We ran r2SCANh on Zn5TeSe4 [I-4m2] and found that its static k value is 9.4. We ran r2SCAN0 on Sr3Ga4O9 [Cmm2, No. 35] and found that its static k value is 8.7. When Ca4TiSn3Si4O20 [P-1, No. 2] is calculated with PBE0, the static k value is 14.8. When Li2CaSiS4 [I-42m, No. 121] is calculated with r2SCAN, the static k value is 11.4. When CaCdF4 [P4/mmm, No. 123] is calculated with r2SCAN+rVV10, the static k value is 7.3. We ran r2SCANh on Bi6MoO12 [R-3] and found that its static k value is 76.4. When crednerite CuMnO2 is calculated with r2SCAN+U, with HSE06's ε∞, the static k value is 9.4. We ran r2SCAN on Mg3Ge9B36C [R3m] and found that its static k value is 18.2.